| Crystal | Case | Functional | Remark | Infrared intensity (per cell, summed over both in-plane directions) [km/mol] |
|---|---|---|---|---|
| α-cristobalite SiO₂(101) with a single-silanol density of 4.9 nm⁻² | band of the bend of CH bonded to two O (mixed with the O-C stretch of CH bonded to two O; the higher in wavenumber of 2 such; one mode per cell) at the reacting site after the step O-HfCl3* + HCOOH → O-HfCl2(O2CH)* + HCl (earlier: HfCl4 binds at O-H and loses Cl as HCl), 1.6 nm² per periodic cell | PBEsol | not checked against measurements; another conformer than in r2SCAN+rVV10; the product may have lower forms; rough, from few k-points | 45 |